Within DFT-r2SCAN, Ge3 Nb1 (space group P222₁) is found to have a D_calc of 7.18 g/cm³, a formation energy with respect to competing phases of 103 meV atom⁻¹, a cohesion energy of 4.66 eV/atom and a density of states at the Fermi level of 0.35 per eV per atom.
Within DFT-r2SCAN, Ag1 Mo1 Si2 (space group C2/m) is found to have a D_calc of 7.33 g/cm³, a formation energy with respect to competing phases of 159 meV atom⁻¹, a cohesion energy of 4.65 eV/atom and a density of states at the Fermi level of 0.29 per eV per atom.
Ga1 In1 Pb2 Te5 (space group Pna2₁) was studied in r2SCAN+rVV10, where its D_calc equals 6.56 g/cm³, its formation energy with respect to competing phases equals 30 meV atom⁻¹ and its cohesion energy equals 3.13 eV/atom.
CaSiO3 (space group P21/m) was studied in DFT-r2SCAN, where its D_calc equals 3.10 g/cm³, its formation energy with respect to competing phases equals 114 meV atom⁻¹ and its cohesion energy equals 6.22 eV/atom. In the lab, CaSiO3 (β (wollastonite), P-1) shows a density of 2.92 g/cm³.
Within DFT-r2SCAN, Ge1 O2 Zr2 (space group I4/mmm) is found to have a D_calc of 6.48 g/cm³, a formation energy with respect to competing phases of 196 meV atom⁻¹, a cohesion energy of 6.59 eV/atom and a density of states at the Fermi level of 0.31 per eV per atom.
Within r2SCAN+U, Co1 Ir1 O3 (space group P4̄2₁m) is found to have a D_calc of 9.02 g/cm³, a formation energy with respect to competing phases of 60 meV atom⁻¹ and a density of states at the Fermi level of 0.30 per eV per atom.
Within DFT-r2SCAN, LaCrMoN4 (space group Pnma) is found to have a D_calc of 5.67 g/cm³ and a cohesion energy of 5.55 eV/atom.
Within DFT-r2SCAN, Ba1 Ge1 Sr1 (space group Pnma) is found to have a D_calc of 4.52 g/cm³, a formation energy with respect to competing phases of -15 meV atom⁻¹ and a cohesion energy of 3.23 eV/atom.